Simulation summary

crystal  symmetry  functional  formation enthalpy [eV per atom]
Na3Li2NiO4  Pmn2_1, no. 31  PBE+U  -1.56
CuPtNiAl3  Amm2, no. 38  r2SCAN  -0.66